First-principles data

| Compound | Theory | Splitting between the top valence band and the next same-spin band [eV] |
|---|---|---|
| inverse trirutile Cr<sub>2</sub>TeO<sub>6</sub> | r²SCAN+U | 0.00 |